{"formula": "Heusler MnRu2Sn", "xc": "DFT (r2SCAN)", "remark": "not the ground state; without LO-TO splitting", "top zone-centre optical mode [cm⁻¹]": 229}
{"formula": "In5Sb3SnTe", "sg": "No. 1", "case": "-3.6% strain applied along the [010] axis", "xc": "DFT (r2SCAN)", "remark": "without LO-TO splitting", "top zone-centre optical mode [cm⁻¹]": 193}